Simulation summary

We ran HSE06 on Rb3TlMn2Cl9 (rubidium thallium manganese chloride) (No. 164) and found that its calculated band gap is 0.2 eV.

We ran HSE06 on Na2MnUN4 (P2/m) and found that its calculated band gap is 1.4 eV.